First-principles data

bare silicon (001) wafer surface, 2×1 reconstructed, reaction SiH3CH3(g) → SiH2CH3* + H* (dissociative adsorption) at neighbouring atoms of two dimers in one row (bare Ge and bare Ge), 2.36 nm² surface cell / r²SCAN+rVV10 (remark: this method missed its lab check on barriers; a state with two lone dangling bonds may have a lower, spin-polarized form) / activation barrier relative to the adsorbed state 0.58 eV / transition-state energy relative to the separated reactants 0.08 eV / activation energy for the back reaction 1.73 eV / max(E$_{j}$ − E$_{i}$) over all states i and later states j of the reaction path 0.58 eV
Mg/Ti co-substituted wurtzite GaN with cation-site fractions of 12.5% Mg and 12.5% Ti, zero stress, one Ga$_{36}$Mg$_{6}$Ti$_{6}$N$_{48}$ special quasirandom structure (SQS) / r2SCAN meta-GGA (remark: not checked against measurements) / ε$_{⊥}$^S (static, E ⊥ c) 10.60 / static dielectric constant along c at fixed strain 12.35
bilayer of a-HfO$_{2}$ on top of a-In$_{2}$O$_{3}$, O atom (bonded to 1 H at 0.99 Å and 2 Hf at 2.06 to 2.12 Å; bonded to the added H; 1.7 Å into the amorphous HfO2 from the interface) at an O vacancy with added 2 H (charge +4; 0.3 Å into the amorphous In2O3 from the interface) in a stack / HSE06 hybrid DFT (remark: one small model of the interface; includes a wider rearrangement of the stack; atoms move off their sites; the passivant doesn't stay bonded at the defect) / IAO partial charge on O in the ground state -0.75 e
the gas-phase reaction Ru(cymene)(tmm) → Ru(cymene) + tmm, cymene: p-cymene, tmm: trimethylenemethane / CCSD(T)//PBE0-D3(BJ) (remark: not checked against measurements; a species has a lower, rearranged form) / reaction enthalpy at 298 K 537.0 kJ mol⁻¹
gaseous HfF4(CO), name: carbonyltetrafluorohafnium / ωB97X-D3(BJ) / zero-point vibrational energy 0.403 eV / lowest harmonic vibrational wavenumber 58 cm^-1 / highest vibrational frequency in the harmonic approximation 2305 cm^-1
4-layer stack of H-MoTe2 in AbA BcB CaC BcB stacking, sites labeled bottom to top, uppercase for anions and lowercase for cations / HSE06 on r²SCAN+rVV10 geometries (remark: not checked against measurements) / mean on-site electrostatic potential of layer 2 with respect to that of layer 1 (layers labeled from the bottom) -43.5 mV / mean on-site electrostatic potential of layer 3 with respect to that of layer 2 (layers labeled from the bottom) -50.5 mV / mean on-site electrostatic potential of layer 4 with respect to that of layer 3 (layers labeled from the bottom) 40.9 mV
the aqueous cleavage of the Si-N bond of Si(NHSiH3)2F-NHSiH3 (a cluster model of silicon nitride) by acid hydrolysis with H3O⁺, 3 further explicit waters, etchant at 1 mol/L, associative path / r²SCAN-D4/SMD//B3LYP-D4 (remark: this method missed its lab check) / Gibbs free energy of the third intermediate (adduct) relative to the separated reactants at 25 °C 7.8 kJ mol⁻¹ / ΔG‡ of TS4 (Si–N bond scission) measured from the separated reactants at 25 °C 20.2 kJ mol⁻¹ / G$_{rel}$ of the product complex (25 °C, reference: infinitely separated reactants) -36.3 kJ mol⁻¹
acidic hydrolysis of Si(SiH$_{3}$)$_{3}$–F (a cluster model for Si after halogen-based etching) at its Si–F bond by H$_{3}$O⁺ in water, 3 extra explicit H2O, [etchant] = 1 M, direct route, no adduct / ωB97M-V/SMD//B3LYP-D4 (remark: this method missed its lab check; a structure keeps a stray imaginary mode; rough, as its top isn't a saddle; probably too high, as the hydronium must stay beside the bond) / gas-phase electronic component of the free-energy barrier at 25 °C 84.7 kJ mol⁻¹ / continuum solvation component of the Gibbs free energy barrier at 25 °C -51.2 kJ mol⁻¹ / ΔZPE term of the free-energy barrier ΔG‡ at 25 °C 3.7 kJ mol⁻¹ / ΔH$_{therm}$ contribution to ΔG‡(25 °C) -2.1 kJ mol⁻¹ / −TΔS contribution to ΔG‡ at 25 °C 56.1 kJ mol⁻¹
overlayer of SiH$_{3}$ on Si-terminated CoSi$_{2}$(111), surface cell area 1.12 nm² / RPBE//rev-vdW-DF2 (remark: not checked against measurements) / mean energy of formation per adsorbate from SiH$_{4}$(g) and H$_{2}$(g) at 6.3 per nm² -0.10 eV / mean energy of formation per adsorbate from SiH$_{4}$(g) and H$_{2}$(g) at 7.2 per nm² 0.01 eV / mean energy of formation per adsorbate from SiH$_{4}$(g) and H$_{2}$(g) at 8.1 per nm² 0.14 eV
Ti (0001) surface, no adsorbates, etch step XeF2(g) → F (on 3 Ti) + XeF (on 3 Ti) (XeF2 breaking its Xe-F bond), 1.19 nm² surface cell / r²SCAN+rVV10 (remark: r2SCAN+rVV10's magnetism here may be an artefact) / zero-point energy correction to the reaction energy, from separated reactants to product 0.00 eV
bare W(110) slab, trichloro(cyclopentadienyl)hafnium adsorbed on a full inhibitor layer of bis(dimethylamino)dimethylsilane (bound by SiMe2(NMe2)2 → SiC4H12N* + C2H6N*; 1.3 per nm²), 1.48 nm² supercell / r²SCAN+rVV10 (remark: not checked against measurements) / ΔE$_{ads}$ for the molecularly adsorbed state (negative = stable) -0.57 eV
amorphous HfO2 with 6.7 OH per nm², reaction O-H* + HfCp(NMe2)3 → O-Hf(C5H5)(NMe2)2* + HNMe2 (HfCp(NMe2)3 = (cyclopentadienyl)tris(dimethylamido)hafnium) at a full inhibitor layer of 1,3-dimethylimidazol-2-ylidene (bound by IMe + H* → C5H9N2*; 0.8 per nm²), 1.19 nm² cell / r²SCAN+rVV10 (remark: not checked against measurements; one patch of a glass that a learned potential made) / ΔE$_{r}$ for forming the adsorbed products from the non-interacting reactants -2.61 eV / ΔE$_{rxn}$ (separated reactants → separated products) -1.84 eV
B substituting for one Si atom at a depth of 4.6 Å in Si-terminated NiSi$_{2}$(111) / rev-vdW-DF2 / height of the boron atom over the uppermost atoms of the pristine surface -4.68 Å / distance of B from the ideal lattice position 0.07 Å / r(B–nearest Ni) 2.26 Å / r(B–nearest Si) 2.64 Å / B Bader charge -0.13 e / largest atomic displacement in the host lattice 0.11 Å
formation of the W(CO)$_{3}$⁻ product ion from gas-phase W(CO)$_{3}$(N$_{2}$)⁻ by N$_{2}$ loss / ωB97M-V//ωB97X-D3(BJ) (remark: not checked against measurements) / dissociation energy (T = 0 K) 0.98 eV
rocksalt GaN with O on 6.25% of the anion sites and compensating vacancies on 2.08% of the cation sites, relaxed lattice, Ga$_{47}$N$_{45}$O$_{3}$ simulation cell / r²SCAN+rVV10 / effective coordination of Ga atoms 5.9 / average first-shell bond length of Ga 2.098 Å / effective coordination of N atoms 5.8 / average first-shell bond length of N 2.095 Å / effective coordination of O atoms 5.5 / average first-shell bond length of O 2.145 Å
N_O in amorphous In-Ga-Zn-O (In:Ga:Zn = 10:1:1), at an O site with original In–O bond lengths of 2.09, 2.15 and 2.18 Å / HISS (remark: a learned potential made the glass; not checked against measurements, and a related check on crystals missed; one site in one model) / V_O filling energy per ½N$_{2}$ (charge 0 vacant, -1 occupied, ε$_{F}$ at the CBM, negative if energy is released) 0.29 eV / V_O filling energy per ½N$_{2}$ (charge +2 vacant, -1 occupied, ε$_{F}$ at the CBM, negative if energy is released) 0.15 eV
gaseous Al(NEt2)3⁻, doublet, anion of: tris(diethylamido)aluminium / ωB97X-D3(BJ) (remark: the ion is at best metastable) / zero-point vibrational energy 11.326 eV
Si(100)-(2×1):Cl with one Cl per dimer atom, reaction Cl* + BuSH → SBu* + HCl (BuSH = butanethiol), surface cell area 1.18 nm², p = 10 Pa / transition-state theory on HSE06-D3(BJ)//r²SCAN+rVV10 (remark: r2SCAN+rVV10 missed its lab check on sticking probabilities; the saddle covers only part of the step) / activation energy for reaction out of the adsorbed state from the Arrhenius equation at 250 °C 0.67 eV / base-10 logarithm of the unimolecular rate constant from the adsorbed state in s⁻¹ at 250 °C 4.4 / log10 k$_{r}$ (reverse reaction, k$_{r}$ in s⁻¹) at 250 °C 9.6 / log10 of the fraction of impinging molecules that react at 250 °C -9.4
PbCuY (P6$_{3}$mc), structure optimized with r2SCAN / r2SCAN meta-GGA / product of bulk resistivity and electron mean free path for current along a, with constant mean free path 62.6 ×10⁻¹⁶ Ω m² / ρλ along the c axis at constant λ 136 ×10⁻¹⁶ Ω m² / resistivity-mean free path product ρλ in the constant-λ approximation (from the orientationally averaged conductivity) 76.3 ×10⁻¹⁶ Ω m²
the gas-phase oxidative addition Rh(C2H4)(acac) + SiH2Cl2 → Rh(SiH2Cl)(C2H4)(acac)Cl, acac: acetylacetonate / ωB97X-D3(BJ) (remark: the bond is only partly broken in the product) / Si···Cl distance for the cleaved bond in the product 2.51 Å / Mayer bond index for the cleaved Si-Cl bond in the product 0.39 / new Rh–Si bond length in the product 2.28 Å / product Mayer bond order for the newly created Rh–Si bond 0.87 / new Rh–Cl bond length in the product 2.32 Å / product Mayer bond order for the newly created Rh–Cl bond 0.76
amorphous In-Zn oxide (In:Zn = 1:1), O atom (bonded to 4 In; 3.14 Å from the defect) at interstitial H (charge -1; as a hydroxyl; nearest metals Zn at 2.7 Å, In at 2.7 Å, In at 2.8 Å, Zn at 2.8 Å and In at 3.0 Å) / LAK on r²SCAN geometries (remark: such values missed their lab check; a learned potential made the glass; it may ionize in a larger cell; metals trap two of the electrons, and in HSE06 such forms are almost never as stable as charge +1; includes a lasting rearrangement of the glass) / nuclear quadrupole coupling constant C_Q of ¹⁷O -0.85 MHz
pair of neutral F and Al atoms in vacuum, ΔE = E$_{pair}$ − ΣE_atom, lowest electronic state identified / scalar-relativistic CCSD(T) (remark: not checked against measurements) / energy relative to the separated atoms at R = 0.1 Å 8853.7 eV / energy relative to the separated atoms at R = 0.125 Å 6217.2 eV / energy relative to the separated atoms at R = 0.15 Å 4598.4 eV / energy relative to the separated atoms at R = 0.2 Å 2777.4 eV / energy relative to the separated atoms at R = 0.25 Å 1791.3 eV / energy relative to the separated atoms at R = 0.3 Å 1192.3 eV
the gas-phase dissociative ionization e⁻ + InH2(NMe3) → InH(NMe3)⁺ + H + 2 e⁻ / PBE0-D3(BJ)//ωB97X-D3(BJ) (remark: not checked against measurements) / thermochemical onset at 0 K 8.24 eV
polar orthorhombic (Pca21) HfO2 with Y on 12.5% of the cation sites and Ta on 12.5% of the cation sites, stress-free, one quasi-random Hf24Y4Ta4O64 cell, uniform polarization reversal through the tetragonal structure / r2SCAN meta-GGA (remark: the same calculation in r2SCAN+rVV10 missed its lab check; real films switch at far lower fields) / intrinsic coercive field for forward switching, from the steepest slope of the energy path 11.2 MV/cm / E$_{c}$,int from the path's maximum slope, backward direction 13.0 MV/cm